First-principles data

## P at the (11-24)[1-100] symmetric tilt grain boundary in hcp Ru, interstitial, 3.1 solute atoms per nm²
PBEsol + Landauer transport results
remark: the same calculation in r2SCAN missed its lab check on pure metals' clean boundaries; may not be converged
increase in resistance-area product over the clean boundary: -0.106 fΩ m²
RA product: 0.636 fΩ m²
mean reflection coefficient for electrons: 52.7 %
area-normalized Landauer conductance: 0.8283 ×10¹⁵ S/m²

## P substituting for Ni at the Σ3 (111)[1-10] symmetric tilt grain boundary in CsCl-type NiAl, 1.76 solute atoms per nm²
PBEsol + Landauer transport results
remark: the same calculation in r2SCAN missed its lab check on pure metals' clean boundaries; may not be converged
increase in resistance-area product over the clean boundary: 0.299 fΩ m²
RA product: 0.978 fΩ m²
mean reflection coefficient for electrons: 51.4 %
area-normalized Landauer conductance: 0.5258 ×10¹⁵ S/m²

## symmetric [1-10] tilt boundary Σ19 (116) with B solute in its core in body-centred cubic Mo, interstitial impurity, 3.27 impurity atoms per nm²
PBEsol + Landauer transport results
remark: the same calculation in r2SCAN missed its lab check on pure metals' clean boundaries; may not be converged
increase in resistance-area product over the clean boundary: 0.028 fΩ m²
RA product: 0.848 fΩ m²
mean reflection coefficient for electrons: 51.9 %
area-normalized Landauer conductance: 0.6125 ×10¹⁵ S/m²

## interstitial C at the Σ27 35.4° asymmetric GB (1 -4 1)/(-11 -4 5) in fcc Cu, MLIP stability rank 10/65 (rank 1 most stable), solute coverage 1.23 atoms/nm²
PBEsol + Landauer transport results
remark: the same calculation in r2SCAN missed its lab check on pure metals' clean boundaries
increase in resistance-area product over the clean boundary: 0.137 fΩ m²
RA product: 0.305 fΩ m²
mean reflection coefficient for electrons: 25.7 %
area-normalized Landauer conductance: 0.8426 ×10¹⁵ S/m²